Simulation summary

Crystal & Symmetry & Case & Theory & Remark & Result \\
\hline
trigonal Zr2C & P-3m1 & - & DFT (r2SCAN) & - & largest atomic moment 0.08 μB; magnetisation 0.00 T; size of the spin polarisation at Fermi level 0.00 %; lead of parallel spins over the best other order -13 meV per magnetic atom \\
TaIO5 & Pm & - & hybrid DFT (HSE06) & - & least vertical distance from the electrons' band to the next, near its edge, in HSE06, up to 5 eV 1.14 eV \\
tetragonal Zr2Ag2Al & I4/mmm & - & DFT (r2SCAN) & - & bulk modulus 106 GPa \\
rhombohedral CuZn2Al & R3m & without spin polarization & DFT (r2SCAN) & - & density 6.10 g/cm³; cohesive energy 2.64 eV/atom; states at Fermi level 0.27 per eV per atom \\
(110)-oriented cubic Bi4Si3Se12 surface & I-43d & - & DFT (r2SCAN) & - & surface energy 0.15 J/m2 \\
triclinic Cu6RhO8 & P-1 & - & DFT (r2SCAN) & - & largest atomic moment 0.57 μB; magnetisation 0.06 T; size of the spin polarisation at Fermi level 54 % \\
orthorhombic KZnScSeS2 & Cmc21 & P replacing S & r2SCAN, against HSE06's band edges & - & defect's acceptor level, above the valence-band top 0.71 eV; defect's deepest level, from the nearer band edge 0.71 eV; peak of the defect's emission 1.60 eV; defect's classical barrier to capture 1.15 eV \\
tetragonal Rb2NaTmF6 & I4/m & - & DD-r2SCANH & 4f levels left out & computed band gap 12.66 eV \\
LaNiZn & P-62m & - & DFT (r2SCAN) & - & net magnetic moment 0.00 μB/atom \\
Mg5Tc2N8 & Pm & compare: mixture & PBEsol against the same mixture relaxed again & - & energy in PBEsol above the mixture of its competing phases 70 meV per atom \\
Pt8Te7 & R3m & - & r2SCAN+rVV10 & - & net magnetic moment 0.00 μB/atom \\
tetragonal BaBeO2 & I-42d & - & DFT (r2SCAN) & - & shear modulus 38 GPa; Young's modulus 104 GPa \\